| Formula | Symmetry | Case | Theory | Result |
|---|---|---|---|---|
| MoS<sub>2</sub> | - | freestanding sheet, in-plane uniaxial ε = +1.6%, ⊥ shortest lattice translation, other dimensions kept constant | DFT (LDA) | strain energy 3.243 meV atom⁻¹; uniaxial membrane stress (negative in compression) 2.237 N/m |
| BaSrZr2O6 | Cmcm | +1.6% biaxial strain in the (001) plane | DFT-PBE | strain energy 6.618 meV atom⁻¹; mean biaxial stress (tension positive) 4.568 GPa |
| cristobalite-like BPO<sub>4</sub> | - | (001) biaxial strain, ε = +1.6% | MACE-MPA-0+D3(BJ) (machine-learned potential) | strain energy 1.199 meV atom⁻¹; mean biaxial stress (tension positive) 1.140 GPa |
| ordered Ge<sub>0.25</sub>Si<sub>0.75</sub>O<sub>2</sub> | Immm | +1.5% biaxial strain in (001), no Poisson relaxation | rigid-ion Morse (force field) | strain energy 9.040 meV atom⁻¹; mean biaxial stress (tension positive) 10.80 GPa |
| Si<sub>2</sub>GeO<sub>6</sub> | C222 | uniaxial strain ∥ [100]: +0.8% | PET-OMat-S (machine-learned potential) | strain energy 0.370 meV atom⁻¹; uniaxial stress (tension positive) 0.976 GPa |
| wurtzite MgTe | - | +2% biaxial strain in (11-20), no Poisson relaxation | DFT-PBE | strain energy 6.301 meV atom⁻¹; mean biaxial stress (tension positive) 1.427 GPa |
| C-type Lu<sub>2</sub>Si<sub>2</sub>O<sub>7</sub> | - | +2% biaxial strain in (010), no Poisson relaxation | DFT-PBEsol | strain energy 10.63 meV atom⁻¹; mean biaxial stress (tension positive) 6.972 GPa |
| Pb2CdAs2 | Cmc21 | +3% shear strain between [100] and [001] | PET-OMat-S (machine-learned potential) | strain energy 1.144 meV atom⁻¹; shear stress τ 0.404 GPa |
| Al<sub>3</sub>PAsSb | P3m1 | (0001) biaxial strain, ε = -1.5% | DFT-PBEsol | strain energy 5.047 meV atom⁻¹; mean biaxial stress (tension positive) -2.295 GPa |
| half-Heusler MnIrSb | - | uniaxial strain ∥ [001]: -2.4% | MACE-MPA-0 (machine-learned potential) | strain energy 3.824 meV atom⁻¹; uniaxial stress (tension positive) -2.732 GPa |
| GaB<sub>2</sub>P<sub>3</sub> | Cmc2<sub>1</sub> | (100) biaxial strain, ε = -1.2% | CHGNet 0.3.0 (machine-learned potential) | strain energy 2.011 meV atom⁻¹; mean biaxial stress (tension positive) -2.039 GPa |
| 10H-SiC | P3m1 | (0001) biaxial strain, ε = +1.2% | SevenNet-l3i5 (machine-learned potential) | strain energy 4.607 meV atom⁻¹; mean biaxial stress (tension positive) 5.784 GPa |
| Al<sub>2</sub>CuNi | P4/mmm | (001) biaxial strain, ε = -1% | MACE-MPA-0 (machine-learned potential) | strain energy 0.625 meV atom⁻¹; mean biaxial stress (tension positive) -0.798 GPa |
| PtTiHfSe<sub>6</sub> | P3m1 | (0001) biaxial strain, ε = +4.5% | PBE+D3(BJ) | strain energy 36.93 meV atom⁻¹; mean biaxial stress (tension positive) 5.771 GPa |
| YLaO<sub>3</sub> | P3m1 | (10-10) biaxial strain, ε = -0.5% | DFT-PBE | strain energy 0.209 meV atom⁻¹; mean biaxial stress (tension positive) -0.390 GPa |
| HfTi<sub>3</sub>CP<sub>3</sub> | R3m | uniaxial strain ∥ [0001]: -1.5% | PET-OMat-S (machine-learned potential) | strain energy 1.827 meV atom⁻¹; uniaxial stress (tension positive) -2.558 GPa |
| rocksalt InN | Fm-3m | +1.5% biaxial strain in (001), no Poisson relaxation | MACE-MPA-0 (machine-learned potential) | strain energy 6.581 meV atom⁻¹; mean biaxial stress (tension positive) 5.164 GPa |
| Li8SnO6 | R-3 | +2% biaxial strain in the (10-10) plane, other dimensions held | DFT-PBEsol | strain energy 4.199 meV atom⁻¹; mean biaxial stress (tension positive) 4.357 GPa |
| Mo2Co2NiSi4 | P3m1 | +3% biaxial strain in the (0001) plane, other dimensions held | PET-MAD-S 1.6 (machine-learned potential) | strain energy 31.24 meV atom⁻¹; mean biaxial stress (tension positive) 11.55 GPa |
| CoNi3Ge2Si2 | Pm | +4.5% shear strain between [001] and [010] | PET-MAD-S 1.6 (machine-learned potential) | strain energy 7.478 meV atom⁻¹; shear stress τ 4.231 GPa |
| NbZr<sub>2</sub>HfO<sub>8</sub> | P-4m2 | (001) biaxial strain, ε = -1.5% | DFT-PBE | strain energy 9.209 meV atom⁻¹; mean biaxial stress (tension positive) -8.571 GPa |
| Sb<sub>2</sub>Se<sub>2</sub>Te | R3m | (0001) biaxial strain, ε = -1.5% | PET-MAD-S 1.6+D3(BJ) (machine-learned potential) | strain energy 2.950 meV atom⁻¹; mean biaxial stress (tension positive) -1.100 GPa |
| Al<sub>3</sub>PAs<sub>2</sub> | P3m1 | +1% biaxial strain in (0001), no Poisson relaxation | PET-MAD-S 1.6 (machine-learned potential) | strain energy 2.412 meV atom⁻¹; mean biaxial stress (tension positive) 1.713 GPa |
| InScN2 | Pna21 | +1.2% uniaxial strain along [100] | PET-OMAD-S (machine-learned potential) | strain energy 0.824 meV atom⁻¹; uniaxial stress (tension positive) 1.421 GPa |
| PtPdSi2 | Pmn21 | +1.2% uniaxial strain along [100] | SevenNet-0 (machine-learned potential) | strain energy 0.250 meV atom⁻¹; uniaxial stress (tension positive) 0.410 GPa |
| NdAlSi | I41md | +3% biaxial strain in the (001) plane, other dimensions held | PET-OMat-S (machine-learned potential) | strain energy 20.22 meV atom⁻¹; mean biaxial stress (tension positive) 4.588 GPa |
| CdHgS2 | P3m1 | +0.75% biaxial strain in the (0001) plane | Stillinger-Weber (force field) | strain energy 1.091 meV atom⁻¹; mean biaxial stress (tension positive) 0.926 GPa |
| wurtzite GaAs | P63mc | +3.6% uniaxial strain along [0001] | DFT-PBE | strain energy 11.45 meV atom⁻¹; uniaxial stress (tension positive) 4.200 GPa |
| Cu3AsS4 | Pmn21 | -0.75% biaxial strain in the (001) plane | PET-MAD-S 1.6 (machine-learned potential) | strain energy 1.065 meV atom⁻¹; mean biaxial stress (tension positive) -1.268 GPa |
| GeSi<sub>6</sub>C | Pm | (010) biaxial strain, ε = +1% | PET-OMat-S (machine-learned potential) | strain energy 2.404 meV atom⁻¹; mean biaxial stress (tension positive) 2.092 GPa |
| HfWO5 | Pmn21 | -3.6% uniaxial strain along [100], other dimensions held | DFT-PBE | strain energy 20.20 meV atom⁻¹; uniaxial stress (tension positive) -12.33 GPa |
| low quartz (SiO<sub>2</sub>) | - | uniaxial strain ∥ [1-100]: -3% | DFT-PBEsol | strain energy 2.976 meV atom⁻¹; uniaxial stress (tension positive) -2.108 GPa |